DFT results

| Compound | Space group | Case | Theory | Remark | Result |
|---|---|---|---|---|---|
| H3O⁺ acid-hydrolysis intermediate of Si(OH)2F-OSi(OH)3 (SiO2 cluster) on the path to aqueous Si-O bond cleavage | - | no further explicit waters, etchant at 1 mol/L, associative path; at this point: adduct | B3LYP-D4/C-PCM | - | silicon–oxygen separation along the bond to the leaving group 1.880 Å |
| amorphous InGaO_x (In/Ga = 1/1) | - | Ga atom (bonded to 5 O; 2.65 Å from the defect) at interstitial H (charge -1; as a hydroxyl; nearest metals Ga at 2.3 Å, Ga at 2.6 Å, In at 2.6 Å, Ga at 2.6 Å and In at 2.7 Å) | r²SCAN | such values missed their lab check; a learned potential made the glass; metals trap two of the electrons, and in HSE06 such forms are almost never as stable as charge +1; includes a lasting rearrangement of the glass | ⁷¹Ga NMR quadrupolar coupling parameter C_Q 12.6 MHz; EFG asymmetry parameter η 0.45 |
| SnO2 (P42/mnm) with Se on 4.17% of the Sn sites (1.1×10²¹ cm⁻³) | - | periodic array of neutral dopants, at the undoped r2SCAN lattice, no spin-orbit coupling | TASK on r²SCAN geometries | not checked against measurements; the conduction band edge is ill-defined | shift of the lowest split CBM level upon doping -2.102 eV; spectral weight carried by the lowest level arising from the conduction-band-edge splitting 21 %; ΔE of the second-lowest split CBM level (doped minus undoped) 0.411 eV; unfolded spectral weight of the second-lowest component of the split conduction band minimum 76 % |
| β-Ga2O3 | C2/m | Be on Ga's site next to Mg on Ga's site, charge -1, spin 1/2, on the Ga site with 4 O at a mean 1.84 Å and the Ga site with 6 O at a mean 2.00 Å, about C1 symmetry, nucleus: Be with 4 O at 1.63 to 1.73 Å, part of the defect, 1.73 Å from the atom with the most spin | HSE | - | ⁹Be isotropic hyperfine interaction constant a 3.50 MHz; ⁹Be anisotropic hyperfine parameter b (A∥ = a + 2b) -1.29 MHz; e²qQ/h (⁹Be) 0.76 MHz; EFG asymmetry parameter η 0.29; spin density integrated over the atom's Voronoi cell -0.009 electrons; l = 0 projected spin population in the atom's PAW sphere -0.003 electrons |